First-principles data

clean (110) surface of tungsten, benzaldehyde adsorbed, 1.13 nm² supercell by r2SCAN+rVV10 -> molecular adsorption energy, E(surface + molecule) − E(surface) − E(molecule) -4.88 eV
elemental ruthenium (space group P63/mmc, hexagonal), vacancy-assisted Co migration, substitutional on the Ru site, paired with V_Ru by RPBE on r2SCAN geometries (remark: the same calculation in r2SCAN missed its lab check on differences between solutes) -> activation energy for diffusion including vacancy formation, thermal equilibrium vacancies 4.46 eV, E_a for diffusion at constant c_v 1.82 eV
Si(100)-(2×1), with one OH and one H on each dimer, and every OH on the same side of the row, aniline adsorbed, 1.18 nm² cell by transition-state theory on optB88-vdW//r2SCAN+rVV10 (remark: not checked against measurements) -> Arrhenius parameter E_a of molecular desorption at 250 °C 0.77 eV, base-10 logarithm of the rate constant for desorption of the intact molecule in s⁻¹ at 150 °C 8.7, base-10 logarithm of the rate constant for desorption of the intact molecule in s⁻¹ at 250 °C 10.4, base-10 logarithm of the rate constant for desorption of the intact molecule in s⁻¹ at 350 °C 11.6, base-10 logarithm of the rate constant for desorption of the intact molecule in s⁻¹ at 450 °C 12.4
the gas-phase dissociation Zn(allyl)Me → ZnMe + allyl by ωB97M-V//ωB97X-D3(BJ) (remark: not checked against measurements) -> BDE(0 K) 2.45 eV
vacancy-compensated Ca-doped Hf0.5Zr0.5O2 in the antipolar Pbca structure, 3.12% Ca on cation sites, 1.56% V_O on O sites, ε_xx = ε_yy = +1% referred to the polar phase's (111) plane, this phase's own lowest-energy orientation, one SQS realization, Zr16Hf15CaO63 by r2SCAN+rVV10 -> effective CN of O 3.4, average bond length of O 2.147 angstrom
α-quartz silicon(IV) oxide (space group P3221, trigonal), P substituting for O (PO), charge state -1, C1 symmetry by PBEsol at r2SCAN's lattice -> ⟨d(P–Si)⟩ over 2 Si neighbors of the defect P 2.104 angstrom
gas-phase ion-pair formation e⁻ + ZrCl3(OPh) → ZrCl2(OPh)⁺ + Cl⁻ + e⁻ by ωB97M-V//ωB97X-D3(BJ) (remark: not checked against measurements) -> 0 K thermochemical limit for the reaction 8.55 eV
LuPdIn (space group P-62m, hexagonal), DFT-r2SCAN optimised crystal structure by r2SCAN + SOC -> ρ₀λ product along a (constant mean free path approximation) 23.7 ×10⁻¹⁶ Ω m², ρλ along the c axis at constant λ 9.34 ×10⁻¹⁶ Ω m², ρ_0λ from the directionally averaged conductivity in the constant-mean-free-path approximation 15.7 ×10⁻¹⁶ Ω m²